With MACE-MPA-0 (machine-learned potential), we obtain for zirconium titanium niobium nitride (ZrTiNbN$_{3}$) (P3m1, #156) an E$_{form}$ of -1.48 eV atom⁻¹.
Calculations on Mg$_{2}$STe (P3m1, #156) with PBEsol yield an E$_{form}$ of -1.06 eV atom⁻¹.
With PET-OMat-S (machine-learned potential), we obtain for intermetallic Fe$_{2}$Pt$_{3}$Co (C2/m, #12) an E$_{form}$ of -0.20 eV atom⁻¹.
With SevenNet-0+D3(BJ) (machine-learned potential), we obtain for Ba3Ti2O7 (I4/mmm) an E$_{form}$ of -3.16 eV atom⁻¹.
With MS1, we obtain for NaLaHf2O6 (R3) an E$_{form}$ of -3.40 eV atom⁻¹.
Calculations on intermetallic W$_{4}$Nb$_{3}$Mo (Cm, #8) with SevenNet-l3i5 (machine-learned potential) yield an E$_{form}$ of -0.10 eV atom⁻¹.
With r2SCAN, we obtain for VSnS$_{2}$Se$_{2}$ (P$\bar{3}$m1, #164) (remark: doubtful: it includes the strain energy of another functional's geometry) an E$_{form}$ of -0.65 eV atom⁻¹.
With BLYP, we obtain for YCuTeS (Cm) an E$_{form}$ of -1.18 eV atom⁻¹.